Calculated properties

m-O2Zr, N at an interstitial site, charge +2, spin 1/2, about C1 symmetry, nucleus: Zr with 7 O at 2.03 to 2.28 Å, 2.96 Å from the atom with the most spin; HSE06 (remark: the isotropic part is numerically unsure by about 3 MHz; the isotropic part lacks core polarization); ⁹¹Zr Fermi contact term A_iso: -14.1 MHz